PET-MAD-S 1.6 (machine-learned potential) predicts that Cu3NbSe2S2 (space group Cmm2) has an excess enthalpy over a mechanical mixture of P-43m Cu3NbS4 and P-43m Cu3NbSe4 of -4.470 meV/atom.